Computed values

At the r2SCAN level, argutite (GeO2) (+2.4% strain applied along the [110] axis) shows a strain energy of 6.866 meV per atom and a uniaxial stress σ (positive in tension) of 10.02 GPa. At the PET-OMat-S (machine-learned potential) level, Fe2CuAl3 (space group P4/mmm) (-1.5% strain applied along the [110] axis) shows a strain energy of 2.032 meV per atom and a uniaxial stress σ (positive in tension) of -3.478 GPa. According to EAM (force field), CoNiCuAl3 (space group P3m1) (-1.6% biaxial strain in the (11-20) plane) has a strain energy of 4.157 meV per atom and an average in-plane stress (tensile positive) of -3.313 GPa. At the PET-MAD-S 1.6+D3(BJ) (machine-learned potential) level, ordered Ga0.5Al0.5N (space group P4/mmm) (+3% strain applied along the [100] axis) shows a strain energy of 10.91 meV per atom and a uniaxial stress σ (positive in tension) of 12.93 GPa. At the PET-OMAD-S+D3(BJ) (machine-learned potential) level, Mg2Al2Te4Se (space group P-3m1) (-1% uniaxial strain along [1-100]) shows a strain energy of 0.475 meV per atom and a uniaxial stress σ (positive in tension) of -0.551 GPa. According to PBEsol, rhombohedral Ca3SiO5 (space group R3m) (uniaxially strained by +1% along [0001], zero transverse strain) has a strain energy of 0.692 meV per atom and a uniaxial stress σ (positive in tension) of 1.632 GPa. According to r2SCAN+D3(BJ)-ATM, ZrS2Br2 (space group C2/m) (under biaxial strain of +2% in the (001) plane) has a strain energy of 5.485 meV per atom and an average in-plane stress (tensile positive) of 1.607 GPa. At the MS0 level, ordered In0.6Al0.4P0.4As0.6 (space group Imm2) (+4.5% shear deformation between [100] and [001]) shows a strain energy of 7.491 meV per atom and a shear stress τ of 2.192 GPa. At the r2SCAN+D3(BJ) level, In2Al3P4Sb (space group R3m) (+1% biaxial strain in the (11-20) plane) shows a strain energy of 2.238 meV per atom and an average in-plane stress (tensile positive) of 1.492 GPa. At the PET-OMat-S (machine-learned potential) level, ordered Cd0.2Zn0.8Te (space group P3m1) (under biaxial strain of +1% in the (0001) plane) shows a strain energy of 1.649 meV per atom and an average in-plane stress (tensile positive) of 0.844 GPa. At the MACE-MPA-0 (machine-learned potential) level, SrRhGa (space group P4/nmm) (under biaxial strain of -1.5% in the (001) plane) shows a strain energy of 2.926 meV per atom and an average in-plane stress (tensile positive) of -1.280 GPa. According to PBEsol, TiSi3C4 (space group Pmm2) (under biaxial strain of +0.5% in the (001) plane) has a strain energy of 0.554 meV per atom and an average in-plane stress (tensile positive) of 1.611 GPa.